Computed values

Task: estimate the r2SCAN+rVV10 result for a single Ni adatom on the Al(111) surface.
Answer: d_TS(ad–Al), shortest, lowest-barrier hop 2.24 Å, height h at the TS of the most favorable hop, above the top atom of the clean surface 1.48 Å and unsigned Hirshfeld spin moment of the adatom in the transition state for the easiest hop 0.00 Bohr magnetons